First-principles data

[r2SCAN+rVV10] InY3S(203) surface (space group Pnma): E_surf = 1.25 J/m^2
[r²SCAN] Sc5CdLu5SiO18(1-20) surface (space group P1): E_surf = 1.16 J/m^2
[r²SCAN] RuTeSe (space group P213), (210) surface: E_surf = 1.23 J/m^2
[r²SCAN] CuKGe(210) surface (space group P213): E_surf = 0.50 J/m^2
[r²SCAN] Sn3Be2Se3S3Cl4(001) surface (space group P2/m): E_surf = 0.01 J/m^2
[r2SCAN+rVV10] KV2Mo2O8(AsO4) (space group P212121), (100) surface: E_surf = 0.56 J/m^2
[r²SCAN] Mo5N6 (space group P63/mcm), (11-20) surface: E_surf = 2.16 J/m^2
[GGA-PBEsol] CoFeTaTiAs2(031) surface (space group Pmn21), nonmagnetic calculation (remark: may be polar): E_surf = 2.34 J/m^2
[r2SCAN+rVV10] MgK2Cl4(111) surface (space group Fd-3m): E_surf = 0.33 J/m^2
[r²SCAN] TiGeSi10N16 (space group Pm), (10-1) surface: E_surf = 2.00 J/m^2
[r2SCAN+rVV10] MgCd3Se4 (space group P-43m), (210) surface: E_surf = 0.61 J/m^2
[r²SCAN] Zr2SiAs (space group P63/mmc), (10-11) surface: E_surf = 1.46 J/m^2
[r2SCAN+rVV10] BeF2(021) surface (space group Cmcm): E_surf = 0.22 J/m^2
[r2SCAN+rVV10] Al7P5Se3(21-30) surface (space group P3m1) (remark: may be polar): E_surf = 1.02 J/m^2
[r²SCAN] Sn2Ca5(110) surface (space group Cccm): E_surf = 0.69 J/m^2
[r²SCAN] Mg5Pb5Ag8Li2S20(211) surface (space group I-4) (remark: may be polar): E_surf = 0.44 J/m^2
[r²SCAN] In5Ga2AlAs8 (space group P-4), (001) surface: E_surf = 0.82 J/m^2
[r²SCAN] Ca8Ga12O25(O2) (space group Cmm2), (100) surface: E_surf = 1.25 J/m^2
[r²SCAN] HfPt5Al2 (space group I4/mmm), (112) surface: E_surf = 1.94 J/m^2
[r2SCAN+U] ABW-type FeCsSiO4(100) surface: E_surf = 0.51 J/m^2
[r²SCAN] Y2GaSn (space group P21/m), (012) surface: E_surf = 1.01 J/m^2
[r2SCAN+rVV10] HfGa2S4(0001) surface (space group P3m1): E_surf = 0.13 J/m^2
[r²SCAN] Ca2Sr4Ba2CsH5S6(112) surface (space group I4/mmm) (remark: perhaps lowered by a distortion): E_surf = 0.58 J/m^2
[r²SCAN] FeTiSb(331) surface (space group F-43m): E_surf = 1.61 J/m^2